| compound | system | method | remark | result |
|---|---|---|---|---|
| the reaction CHCHCHC* → CCHCHC* + H* on Rh(100) | - | harmonic transition-state theory on RPBE//rev-vdW-DF2 | - | log10 of the forward rate constant in s⁻¹ at 200 °C 10.6; log10 of the forward rate constant in s⁻¹ at 300 °C 11.1; log10 of the forward rate constant in s⁻¹ at 400 °C 11.5; 300 °C reverse rate constant per site at unit coverages, log10(k/s⁻¹) 6.9 |
| cleavage of adsorbed SiH3Cl to adsorbed SiH2Cl plus adsorbed H on Ni/Si-terminated NiSi(111) precovered to 1.9 dmap per nm² | 1.54 nm² cell, dmap: 1-dimethylamino-2-propoxide | harmonic transition-state theory on optB88-vdW//rev-vdW-DF2 | the same calculation in rev-vdW-DF2 missed its lab check on clean surfaces' barriers; the layer has a lower arrangement that the search missed | log10 of the forward rate constant in s⁻¹ at 200 °C 11.4; log10 of the forward rate constant in s⁻¹ at 300 °C 11.6; log10 of the forward rate constant in s⁻¹ at 400 °C 11.7; log10 of the reactive sticking probability at 300 °C, assuming no blocking by the layer 0.0 |
| the reaction BI3* → BI2* + I* on Mo(321) | - | harmonic transition-state theory on r²SCAN+rVV10//rev-vdW-DF2 | the same calculation in rev-vdW-DF2 missed its lab check on barriers; an adsorbate has partly split; the saddle is mainly another motion than the bond's breaking; a reactant or product has no intact minimum; further bonds break past the saddle | log10 of the forward rate constant in s⁻¹ at 200 °C 10.1; log10 of the forward rate constant in s⁻¹ at 300 °C 10.5; log10 of the forward rate constant in s⁻¹ at 400 °C 10.8 |
| reaction Co(iPr-dad)2* → Co(CH3CH(CH3)NCHCNCH(CH3)CH3)(iPr-dad)* + H* on Si-terminated CoSi2(111) precovered with 2.0 N(CH3)2 per nm² | 1.49 nm² cell, iPr-dad: 1,4-diisopropyl-1,4-diazabutadiene | harmonic transition-state theory on rev-vdW-DF2 | this method missed its lab check on clean surfaces' barriers; the barrier may be too high, as the path starts above the reactants' lowest state; may be too fast, as any rise to the separated fragments isn't counted | log10 of the forward rate constant in s⁻¹ at 200 °C 5.0; log10 of the forward rate constant in s⁻¹ at 300 °C 6.2; log10 of the forward rate constant in s⁻¹ at 400 °C 7.1 |
| reaction Mo((CH3)3CN)2(N(CH3)2)2* + H* → Mo((CH3)3CN)2(N(CH3)2)* + HN(CH3)2* on Si-terminated tetragonal MoSi2(112) precovered with 4.8 H per nm² | 1.65 nm² cell | harmonic transition-state theory on optB88-vdW//rev-vdW-DF2 | the same calculation in rev-vdW-DF2 missed its lab check on clean surfaces' barriers; the surface itself rearranges; may be too fast, as any rise to the separated fragments isn't counted | common logarithm of the rate constant of the forward reaction in s⁻¹ per site, at 200 °C and unit coverages 3.5; common logarithm of the rate constant of the forward reaction in s⁻¹ per site, at 300 °C and unit coverages 5.4; common logarithm of the rate constant of the forward reaction in s⁻¹ per site, at 400 °C and unit coverages 6.7 |
| the reaction Hf(HBr)N* → HfN* + HBr* on Hf/N-terminated HfN(100) | - | harmonic transition-state theory on optB88-vdW//rev-vdW-DF2 | the same calculation in rev-vdW-DF2 missed its lab check on barriers; freeing the products takes more than this barrier; a reactant or product has no intact minimum; further bonds break past the saddle | log10 of the forward rate constant in s⁻¹ at 200 °C 9.9; log10 of the forward rate constant in s⁻¹ at 300 °C 10.3; log10 of the forward rate constant in s⁻¹ at 400 °C 10.7 |
| SiH4* → SiH3* + H* on the Si/Ti-terminated C54-TiSi2(131) surface (lattice parameters a < b < c) | - | harmonic transition-state theory on r²SCAN+rVV10//rev-vdW-DF2 | the same calculation in rev-vdW-DF2 missed its lab check on barriers | log10 of the forward rate constant in s⁻¹ at 200 °C 12.7; log10 of the forward rate constant in s⁻¹ at 300 °C 12.8; log10 of the forward rate constant in s⁻¹ at 400 °C 12.8; 300 °C reverse rate constant per site at unit coverages, log10(k/s⁻¹) 7.0; log10 of the reaction probability per incident gas molecule at 300 °C 0.0 |
| H loss from cyclo[CCHCHCHCHCH]* to the surface, giving cyclo[CCCHCHCHCH]* + H*, on Si/Ti-terminated Ti5Si3(0001) | - | harmonic transition-state theory on rev-vdW-DF2 | this method missed its lab check on barriers; the program warned about an electronic state | log10 of the forward rate constant in s⁻¹ at 200 °C 8.2; log10 of the forward rate constant in s⁻¹ at 300 °C 9.1; log10 of the forward rate constant in s⁻¹ at 400 °C 9.7; 300 °C reverse rate constant per site at unit coverages, log10(k/s⁻¹) -4.9 |
| reaction TaHCp2(NH)* → TaCp2(NH)* + H* on N-terminated ε-TaN(10-11) | - | harmonic transition-state theory on RPBE//rev-vdW-DF2 | - | log10 of the forward rate constant in s⁻¹ at 200 °C 12.6; log10 of the forward rate constant in s⁻¹ at 300 °C 12.7; log10 of the forward rate constant in s⁻¹ at 400 °C 12.8; 300 °C reverse rate constant per site at unit coverages, log10(k/s⁻¹) 8.0 |
| the reaction Ir(EtCp)(chd)* + O* → Ir(chd)* + cyclo[C(CH2CH3)(O)CHCHCHCH]* on Ir(111) precovered with 5.0 O per nm² | 1.61 nm² cell, chd: 1,3-cyclohexadiene | harmonic transition-state theory on rev-vdW-DF2 | this method missed its lab check on clean surfaces' barriers; an adsorbed state may be short-lived; the path may rise further; only an estimate, as no saddle converged; may be too fast, as any rise to the separated fragments isn't counted | common logarithm of the rate constant of the forward reaction in s⁻¹ per site, at 200 °C and unit coverages 0.6; common logarithm of the rate constant of the forward reaction in s⁻¹ per site, at 300 °C and unit coverages 2.5; common logarithm of the rate constant of the forward reaction in s⁻¹ per site, at 400 °C and unit coverages 3.9 |
| Si3H8* → SiH3SiH2* + SiH3* on silicon-terminated tetragonal WSi2(112) with 4.0 preadsorbed N(CH3)2/nm² | 1.24 nm² cell | harmonic transition-state theory on rev-vdW-DF2 | this method missed its lab check on clean surfaces' barriers | log10 of the forward rate constant in s⁻¹ at 200 °C -8.0; log10 of the forward rate constant in s⁻¹ at 300 °C -4.7; log10 of the forward rate constant in s⁻¹ at 400 °C -2.5; 300 °C reverse rate constant per site at unit coverages, log10(k/s⁻¹) -8.0; log10 of the reactive sticking probability at 300 °C, assuming no blocking by the layer -17.9 |
| reaction TiO(CH3CH(CH3)O)* → Ti(CH3CH(CH3)O)* + O* on N/Ti-terminated TiN(100) | - | harmonic transition-state theory on r²SCAN+rVV10//rev-vdW-DF2 | the same calculation in rev-vdW-DF2 missed its lab check on barriers | log10 of the forward rate constant in s⁻¹ at 200 °C -16.8; log10 of the forward rate constant in s⁻¹ at 300 °C -11.5; log10 of the forward rate constant in s⁻¹ at 400 °C -7.8; 300 °C reverse rate constant per site at unit coverages, log10(k/s⁻¹) 8.4 |